## a-SiO2 slab with 4.1 surface OH per nm², reaction O-H* + MoCl5 → O-MoCl4* + HCl at a full inhibitor layer of pivalic acid (bound by tBuCOOH + OH* → C5H9O2* + H2O; 2.8 per nm²), less one molecule per cell,, 1.45 nm² slab cell, gas phase at 10 Pa
transition-state theory on optB88-vdW//r²SCAN+rVV10 results
remark: not checked against measurements; one patch of a glass that a learned potential made; the slab has a lower form; with estimated vibrations
log10(net TOF / s⁻¹) at 250 °C, without competing reactions: 1.0
log10(net TOF / s⁻¹) at 400 °C, without competing reactions: 0.6
log10(net TOF / s⁻¹) at 550 °C, without competing reactions: 0.5

## low-density amorphous InGaZnO4 (5.53 g/cm³), O atom (bonded to 2 In and 1 Ga; 2.83 Å from the defect) at interstitial H (charge -1; as H on metal; nearest metals In at 1.9 Å, In at 2.0 Å, In at 3.6 Å, In at 3.7 Å and In at 3.7 Å)
HSE06 on r²SCAN geometries results
remark: such values missed their lab check; a learned potential made the glass; usually not the lowest form at this charge
¹⁷O quadrupole coupling C_Q (eQV_zz/h): 4.68 MHz